Computed values

Compound & Symmetry & Functional & Result & experimental value \\
\hline
1T-MnSe2 & P-3m1 & DFT (r2SCAN) & shear modulus 13 GPa; elastic modulus 34 GPa & - \\
rhombohedral MgHfF$_6$ & R$\bar{3}$ & DFT (r2SCAN) & magnetic moment per atom 0.00 μB per atom & - \\
NbGe2 & Fddd & DFT (r2SCAN) & volumetric mass density 8.13 g cm⁻³; signed distance to the hull of all other phases (positive above) 24 meV atom⁻¹; cohesive energy E$_c$ 5.02 eV atom⁻¹; total DOS at the Fermi energy 0.36 per eV per atom & NbGe2 (CrSi2 type, P6222): density = 8.295 g/cm³ (X-ray density) \\
monoclinic Ga$_{15}$RuON$_{15}$ & Cm & hybrid DFT (HSE06) & theoretical E$_g$ 1.50 eV & - \\